According to HSE06 ΔSCF on r2SCAN geometries, an In atom (with a share of the trapped electrons; neighbours O at 2.16, 2.16, 2.19 and 2.33 Å; nearest metal In at 2.93 Å; 1.87 Å from the defect) at an O vacancy (charge 0; the missing O was bonded to 3 In; nearest metals In at 1.5 Å, In at 1.9 Å, In at 2.7 Å, In at 2.8 Å and Zn at 2.9 Å) in amorphous In-Zn-O with In:Zn = 5:1 (remark: not checked against measurements; a learned potential made the glass) has a core-level In 3d binding-energy shift (relative to its element's mean in the defect-free film) of -0.08 eV. According to r2SCAN ΔSCF, an In atom (neighbours O at 2.09, 2.12, 2.13, 2.20 and 2.23 Å; nearest metal Ga at 3.27 Å) in amorphous InGaZnO_x (In/Ga/Zn molar ratio 3/2/1) (quenched sample no. 6, free of defects) (remark: not checked against measurements; a learned potential made the glass) has a core-level In 3d binding-energy shift (relative to its element's mean in the defect-free film) of 0.21 eV. According to r2SCAN ΔSCF, an In atom (with a share of the trapped electrons; neighbours O at 2.16, 2.21, 2.22, 2.30 and 2.38 Å; nearest metal Ga at 2.72 Å; 2.41 Å from the defect) at an O vacancy (charge 0; the missing O was bonded to 2 In and 1 Ga; nearest metals Ga at 1.5 Å, In at 2.4 Å, In at 2.5 Å, Zn at 2.9 Å and Ga at 2.9 Å) in amorphous In-Ga-Zn oxide (In:Ga:Zn = 2:3:1) (remark: not checked against measurements; a learned potential made the glass) has a core-level In 3d binding-energy shift (relative to its element's mean in the defect-free film) of -0.72 eV. According to r2SCAN ΔSCF on HSE06 geometries, an In atom (bonded to 6 O at 2.11 to 2.32 Å; 4.3 Å from the defect's centre; 2.1 Å into the amorphous In2O3 from the interface) at an In vacancy with added 3 H (charge +6; 3.0 Å into the amorphous In2O3 from the interface) in a stack of amorphous HfO$_{2}$/amorphous In$_{2}$O$_{3}$ heterostructure (remark: atoms' shifts narrowly missed their lab check; one small model of the interface; includes a wider rearrangement of the stack; an unsure alignment) has a core-level In 3d binding-energy shift (relative to the same atom without the defect) of 1.04 eV.